[DFT (PBEsol)] O4 Sc1 V1 Zn1 [Imma, no. 74]: near-Fermi-level density of states (DOS, window half-width ≈ 0.4 eV) = 0.346 states/eV per atom, spin polarization near the Fermi level = 92.89 %, maximum local spin moment = 1.526 Bohr magnetons
[hybrid DFT (HSE06)] S1 Zr1 [P4/nmm, no. 129], Lu at the Zr position (LuZr), substitution level 1/16: ΔE_sub = -0.56 eV
[DFT-LDA] La1 Si4 Sr1 [I-4m2, no. 119], (100) face, t_film = 8.7 Å: calculated electronic band gap = 0.00 eV
[DFT (r2SCAN)] Cu1 Nb2 Sn1 [P4/mmm, no. 123]: lattice parameter a = 3.957 Å, unit-cell parameter c = 4.384 Å